[MS2] VTaNbC3 in #156, neutral C_i defect, 24-atom cell, from the pure elements (remark: doubtful: it includes the strain energy of another functional's geometry): defect formation energy = 3.6 eV
[PBEsol+D3(BJ)] MgCd3Hg2Zn2Te8 in C2: mean electron mass = 0.07 m_e
[r2SCAN+rVV10] TaTi2Se6 in #12, ultrathin sheet, 1 layer: density of states within about 0.2 eV of the Fermi level = 0.420 states/eV per atom
[DFT-PBEsol] zinc-blende InP in #216: longitudinal speed of sound in a polycrystal = 4.825 km/s, transverse speed of sound in a polycrystal = 2.606 km/s, elastic Debye temperature = 294.8 K; vs experiment: longitudinal speed of sound = 5.13 km/s (zincblende, 300 K), transverse speed of sound = 3.08 km/s, Debye temperature = 321 K (zincblende, 300 K)
[DFT (LDA)] MnCl3 in #153, ultrathin sheet, 1 layer (remark: not the ground state): largest spin moment on one atom = 3.938 μB
[revPBE] Si3GeSn2 in Imm2, (100) surface, 6.2 Å film, hydrogen-capped (remark: doubtful: it includes the strain energy of another functional's geometry): surface energy relative to the bulk and H2 molecules = 0.246 J/m²
[DFT (r2SCAN)] TiCrO4 in Pmn21, (100) surface, 8.7 Å film (remark: doubtful: it includes the strain energy of another functional's geometry): surface energy = 1.2 J/m2
[DFT-PBEsol] ThAg2 in #191, (11-20) slab, 9.6 Å film: work function = 3.9 eV
[r2SCAN+rVV10] GeSb2Se2Te2 in #160, ultrathin sheet, 1 layer (remark: doubtful: it includes the strain energy of another functional's geometry): energy of formation = -0.1 eV/atom
[DFT-PBE] WTiN2 in #164, (10-10) slab, 7.4 Å film: mean distance to the nearest neighbour = 2.086 Å, distance between the film's outermost nuclei = 6.186 Å, shortest distance between two atoms = 2.008 Å
[AM05] TaN in P-62m, (10-10) surface, 7.5 Å film: density of states within about 0.2 eV of the Fermi level = 0.364 states/eV per atom
[DFT-PBE] Ga3AlPAs3 in #38, neutral V_Al defect, 32-atom cell, from the pure elements: defect formation energy = 3.5 eV
[DFT-PBE] Ru2PSb in Pmn21, (100) surface, 7.9 Å film: density of states within about 0.2 eV of the Fermi level = 0.784 states/eV per atom
[DFT-PBEsol] BAlN2 in #156, (11-20) slab, 4.3 Å film: mean distance to the nearest neighbour = 1.576 Å, distance between the film's outermost nuclei = 3.074 Å, shortest distance between two atoms = 1.430 Å
[DFT-PBEsol] NbNiSi in #216, neutral Nb_Ni defect, 24-atom cell, from the pure elements: defect formation energy = 2.5 eV
[MACE-MPA-0 (machine-learned potential)] Nb2AlGa5 in #65: transverse speed of sound in a polycrystal = 3.585 km/s, elastic Debye temperature = 472.5 K